MACE-MPA-0 (machine-learned potential) predicts that RbYOTe [Pmm2] (remark: without LO-TO splitting) has a highest phonon wavenumber at q = 0 (without LO–TO splitting) of 361 1/cm.

GGA-PBEsol gives ordered W0.8Mo0.2 [R-3m] (+2% (0001) biaxial strain) a (0001) out-of-plane strain of -1.588 %.

PET-MAD-S 1.6+D3(BJ) (machine-learned potential) gives Cd6S3Se2Te [Cm] a frequency of the lowest Γ-point optical mode (negative values denote imaginary frequencies) of 25.85 1/cm.

GGA-PBE gives post-perovskite calcium iridate (+1% (001) biaxial strain) a near-Fermi-level density of states (DOS, window half-width ≈ 0.2 eV) of 0.500 states/eV per atom, a degree of spin polarisation around E_F of -23.89 %, a largest local spin magnetic moment μ_spin of 0.341 Bohr magnetons, a strain energy of 2.211 meV/atom and an average in-plane normal stress (+ tensile, − compressive) of 3.209 GPa.